DFT results

Zr6TeSSe10 (space group P1, #1); rev-vdW-DF2; mixing energy relative to Zr3SSe5 and Zr3TeSe5 in the Cm structure 2.013 meV per atom